[DFT-PBEsol] Rb3NaCuI5 in Imm2 (remark: doubtful: the cell and its end members may not have kept one structure): energy of mixing from Rb3Na2I5 and Rb3Cu2I5 in the Immm structure = 23.66 meV/atom